Calculated properties

According to r2SCAN on r2SCAN+rVV10 geometries, a surface Cu atom (bonded to 8 Cu, and to N of the adsorbate; 0.2 Å above the adsorbate-free surface's top heavy atom; one of 3 alike) beside the adsorbed product of the step N2H4 → NHNH2* + H* (N2H4 dissociates at a bond to H) on clean Cu(100) surface (at a coverage of 0.99/nm²) (remark: the product may have lower forms) has a Bader effective charge of copper in the ground state of 0.26 e, an atoms-in-molecules (AIM) charge on Cu with the core vacancy present and its charge counted of 0.74 e and a max–min spread in initial-state Cu 2p3/2 chemical shifts among like atoms of 0.20 eV.